Sc4Zn3Mg (space group R-3m), on the lattice of Sc4Zn3Al / revTPSS / N(E) within ~0.2 eV of EF 0.916 states/eV per atom
L12 PtPd3, -3% (001) biaxial strain / HSE06 hybrid DFT / N(E) within ~0.2 eV of EF 1.231 states/eV per atom / total energy per atom referenced to zero strain 7.909 meV per atom / mean in-plane stress σ∥ (positive = tensile) -4.439 GPa
alpha-Bi, [1-100] axis strained uniaxially by +1.5% / HSE06 hybrid DFT / N(E) within ~0.2 eV of EF 0.046 states/eV per atom / total energy per atom referenced to zero strain 1.313 meV per atom / axial stress under uniaxial loading (tensile positive) 0.762 GPa
tetragonal Al2HfZn3 (space group P4/mmm, #123) / HSE06 hybrid DFT / N(E) within ~0.2 eV of EF 0.363 states/eV per atom
orthorhombic Si7C (space group Amm2, #38), +3.38% [100]/[001] shear strain / LAK / N(E) within ~0.2 eV of EF 0.033 states/eV per atom
hexagonal LaIr3Rh2 (space group P6/mmm, #191) / MS-PBEl / N(E) within ~0.2 eV of EF 1.202 states/eV per atom
BaCuZn3 (space group I4mm) / HSE06 hybrid DFT / N(E) within ~0.2 eV of EF 0.505 states/eV per atom
hexagonal Rh (space group P6_3/mmc, #194), +1% (0001) biaxial strain / vdW-DF2 / N(E) within ~0.2 eV of EF 1.925 states/eV per atom / mean Fermi velocity ⟨vF⟩ 3.347 10⁵ m/s / total energy per atom referenced to zero strain 3.392 meV per atom / mean in-plane stress σ∥ (positive = tensile) 3.564 GPa
tetragonal ordered MgZr0.5Ti0.5 (space group P4mm, #99) / r2SCAN meta-GGA / N(E) within ~0.2 eV of EF 0.575 states/eV per atom / mean Fermi velocity ⟨vF⟩ 3.566 10⁵ m/s / direction-averaged Drude plasma frequency 3.708 eV / basal-plane Drude plasma energy ħω_p 4.115 eV / ωp ∥ c 2.718 eV / direction-averaged ρλ 18.96 10⁻¹⁶ Ω m²
orthorhombic SrRhO3 (space group Imma, #74) / DFT (PBEsol) / N(E) within ~0.2 eV of EF 0.726 states/eV per atom / spin polarisation in the vicinity of the Fermi level -28.87 % / largest atomic spin magnetic moment 0.449 μB
tetragonal RhSn2 (space group I4/mcm, #140), +3% (110) biaxial strain / MS-B86bl / N(E) within ~0.2 eV of EF 0.421 states/eV per atom / total energy per atom referenced to zero strain 22.21 meV per atom / mean in-plane stress σ∥ (positive = tensile) 5.732 GPa
tetragonal CaPtCN (space group P4/nmm, #129), constrained to the CaNiCN lattice / vdW-DF3-opt2 / N(E) within ~0.2 eV of EF 0.178 states/eV per atom
tetragonal ZrRh2Ga (space group I4/mmm, #139) / WC / N(E) within ~0.2 eV of EF 0.288 states/eV per atom / mean Fermi velocity ⟨vF⟩ 6.547 10⁵ m/s
trigonal Ta2Nb4C3 (space group P-3m1, #164) / BLYP / N(E) within ~0.2 eV of EF 0.336 states/eV per atom
tetragonal Ag3Co (space group I4/mmm, #139) / DFT-LDA (remark: not the ground state) / N(E) within ~0.2 eV of EF 1.576 states/eV per atom / mean Fermi velocity ⟨vF⟩ 1.743 10⁵ m/s / spin polarisation in the vicinity of the Fermi level -81.93 % / largest atomic spin magnetic moment 1.617 μB
SnGe5C2 (space group R3m), +1.5% biaxial strain in the (0001) plane / TPSS / N(E) within ~0.2 eV of EF 0.092 states/eV per atom